First-principles data

zinc-blende AlSb, (001) in-plane biaxial strain of -0.8%; DFT (PBE) (remark: doubtful: it includes the strain energy of another functional's geometry); energy relative to the unstrained cell: 3.569 meV/atom
GeSc2SeTe3 [Imm2], -0.75% uniaxial strain along [001]; MACE-MPA-0 (machine-learned potential); energy relative to the unstrained cell: 0.226 meV/atom; uniaxial stress, positive in tension: -0.342 GPa
rhombohedral ScInO3 [R3c, No. 161], (0001) in-plane biaxial strain of -1.2%; PET-MAD-S 1.6 (machine-learned potential); energy relative to the unstrained cell: 3.807 meV/atom; mean in-plane stress, positive in tension: -4.233 GPa
monoclinic GeSiN2O [Cm, No. 8], -2.4% [001] uniaxial strain; PET-OMAD-S (machine-learned potential); energy relative to the unstrained cell: 6.023 meV/atom; uniaxial stress, positive in tension: -6.127 GPa
hexagonal In2MnFeO6 [P-6m2, No. 187], (0001) plane strained biaxially by +3%, remaining dimensions unchanged; PET-OMat-S (machine-learned potential); energy relative to the unstrained cell: 23.88 meV/atom; mean in-plane stress, positive in tension: 9.704 GPa
tetragonal ordered Sc0.25In0.5Al0.25N [P4mm, No. 99], +1.6% [110] uniaxial strain; PET-OMAD-S (machine-learned potential); energy relative to the unstrained cell: 2.114 meV/atom; uniaxial stress, positive in tension: 3.596 GPa
monoclinic Bi2SbGaTe6 [Cm, No. 8], (100) in-plane biaxial strain of -1.5%; rev-vdW-DF2; energy relative to the unstrained cell: 2.716 meV/atom; mean in-plane stress, positive in tension: -0.858 GPa
4H-SiC, +1% [11-20] uniaxial strain; GFN1-xTB (tight binding); energy relative to the unstrained cell: 1.225 meV/atom; uniaxial stress, positive in tension: 3.469 GPa
rutile SnO2 [P42/mnm], +1.5% uniaxial strain along [100], other dimensions held; DFT (PBEsol) (remark: doubtful); energy relative to the unstrained cell: 1.753 meV/atom
zincite (ZnO), +0.75% [11-20] uniaxial strain; PBE+D3; energy relative to the unstrained cell: 0.245 meV/atom; uniaxial stress, positive in tension: 0.948 GPa
monoclinic In2GeSiO7 [Cm, No. 8], (001) in-plane biaxial strain of -1.5%; r2SCAN meta-GGA; energy relative to the unstrained cell: 3.279 meV/atom; mean in-plane stress, positive in tension: -2.536 GPa
tetragonal Hf5TiN6 [P4/mmm, No. 123], -2% [100] uniaxial strain; PET-OMAD-S (machine-learned potential); energy relative to the unstrained cell: 5.095 meV/atom; uniaxial stress, positive in tension: -7.388 GPa
rhombohedral ordered AlP0.5Sb0.5 [R3m, No. 160], (10-10) in-plane biaxial strain of -1.5%; DFT-LDA; energy relative to the unstrained cell: 4.717 meV/atom; mean in-plane stress, positive in tension: -2.112 GPa
Al2PBi [P3m1], +2.4% biaxial strain in the (11-20) plane, other dimensions held; SevenNet-0 (machine-learned potential); energy relative to the unstrained cell: 10.53 meV/atom; mean in-plane stress, positive in tension: 2.560 GPa
Hf2TiSiO8 [I-4m2], -2.4% uniaxial strain along [110]; PET-OMat-S (machine-learned potential); energy relative to the unstrained cell: 3.002 meV/atom; uniaxial stress, positive in tension: -3.406 GPa
monoclinic ordered AlSb0.25P0.25As0.5 [Pm, No. 6], (001) in-plane biaxial strain of -2%; PET-OMat-S (machine-learned potential); energy relative to the unstrained cell: 8.861 meV/atom; mean in-plane stress, positive in tension: -2.993 GPa
In4AsPSb2 [Pm], +2% uniaxial strain along [100], other dimensions held; PET-OMAD-S (machine-learned potential); energy relative to the unstrained cell: 2.400 meV/atom; uniaxial stress, positive in tension: 1.273 GPa
karrooite (MgTi2O5) [Cmcm, No. 63], (001) in-plane biaxial strain of +1%; GFN1-xTB (tight binding); energy relative to the unstrained cell: 1.659 meV/atom; mean in-plane stress, positive in tension: 2.631 GPa
cubic SrF2 [Fm-3m, No. 225], (001) in-plane biaxial strain of +0.5%; DFT (PBE); energy relative to the unstrained cell: 0.314 meV/atom; mean in-plane stress, positive in tension: 0.633 GPa
orthorhombic K2BaSi4 [Ima2, No. 46], (001) in-plane biaxial strain of +1.5%; CHGNet 0.3.0 (machine-learned potential) (remark: doubtful: it relaxed to a cell whose proportions differ from the given one's by over 8%); energy relative to the unstrained cell: 1.127 meV/atom; mean in-plane stress, positive in tension: 0.394 GPa
monoclinic PdNi3Si4 [Pm, No. 6], (001) in-plane biaxial strain of +1.5%; PET-OMat-S (machine-learned potential); energy relative to the unstrained cell: 3.947 meV/atom; mean in-plane stress, positive in tension: 3.221 GPa
orthorhombic Ta2O5 [Pmmn, No. 59], (001) in-plane biaxial strain of -1%; CHGNet 0.3.0 (machine-learned potential); energy relative to the unstrained cell: 4.165 meV/atom; mean in-plane stress, positive in tension: -4.212 GPa
monoclinic LiNbO3 [C2/m, No. 12], -1.6% [100] uniaxial strain; MACE-MPA-0 (machine-learned potential); energy relative to the unstrained cell: 1.449 meV/atom; uniaxial stress, positive in tension: -2.248 GPa
cubic ordered BaHf0.25Zr0.75O3 [Im-3m, No. 229], (001) in-plane biaxial strain of +2%; DFT-LDA; energy relative to the unstrained cell: 12.87 meV/atom; mean in-plane stress, positive in tension: 7.163 GPa
hexagonal La2SSe2 [P-6m2, No. 187], (10-10) in-plane biaxial strain of +2.4%; DFT (PBE); energy relative to the unstrained cell: 7.528 meV/atom; mean in-plane stress, positive in tension: 1.416 GPa
cubic SrTiO3, (001) in-plane biaxial strain of +1.5%; r²SCAN+D3(BJ); energy relative to the unstrained cell: 6.441 meV/atom; mean in-plane stress, positive in tension: 5.647 GPa
orthorhombic TiVO4 [Cmmm, No. 65], [001] axis strained by +4.5%, remaining dimensions unchanged; PET-OMat-S (machine-learned potential); energy relative to the unstrained cell: 23.89 meV/atom; uniaxial stress, positive in tension: 15.55 GPa
V6AlSb [Pm-3], -1.5% biaxial strain in the (111) plane; PET-OMat-S (machine-learned potential); energy relative to the unstrained cell: 2.375 meV/atom; mean in-plane stress, positive in tension: -2.015 GPa
delta-NbNi3, (001) in-plane biaxial strain of +0.75%; PET-MAD-S 1.6 (machine-learned potential); energy relative to the unstrained cell: 1.444 meV/atom; mean in-plane stress, positive in tension: 2.564 GPa
InGa2B2P5 [I-4m2], +1% biaxial strain in the (001) plane; DFT (PBEsol); energy relative to the unstrained cell: 1.707 meV/atom; mean in-plane stress, positive in tension: 1.663 GPa
monoclinic FeCo5 [P2/m, No. 10], under +1.2% shear between [010] and [001]; PET-OMat-S (machine-learned potential); energy relative to the unstrained cell: 0.370 meV/atom; shear stress: 0.855 GPa
cubic RbBr [Pm-3m, No. 221], (001) in-plane biaxial strain of -2%; DFT-LDA; energy relative to the unstrained cell: 4.038 meV/atom; mean in-plane stress, positive in tension: -1.061 GPa